SevenNet-0 (machine-learned potential) gives Au3In4 (C2/m, #12) a volume of 24.2 Å³ per atom.